Computed values

| Compound | Functional | Remark | Result |
|---|---|---|---|
| LiYF₄ (112)/Tl (0001) interface | r2SCAN+rVV10 with HSE06 band edges | - | φBn 3.44 eV |
| R-3m NiBr2(0001) on Fm-3m Cs2TeBr6(111) | r2SCAN+rVV10 with HSE06 band edges | - | barrier height for holes going from the film to the substrate -0.97 eV; barrier height for electrons going from the substrate to the film -0.12 eV |
| RhSi on ZnSe (110) | r2SCAN with HSE06 band edges | this method failed a lab check: a barrier's change between two contacts on one III–V crystal; this method failed a lab check: a barrier's change between two nitrides or other such compounds on Si or Ge | φBn 1.03 eV; φBp 1.26 eV |
| crystalline NbWC₂ on top of amorphous Al₂O₃ | r2SCAN meta-GGA | a learned potential made the glass; this method failed its lab check | effective work function (EWF) 4.091 eV |